Calculations on Ba2SrTi3O9 (P3m1) with GGA-PBE yield a CBM effective mass of 1.33 mₑ.
Calculations on ordered Si<sub>0.625</sub>Ge<sub>0.375</sub> (No. 215) (-2% equibiaxial strain in (110)) with B3LYP yield a calculated minimum direct band gap of 1.376 eV.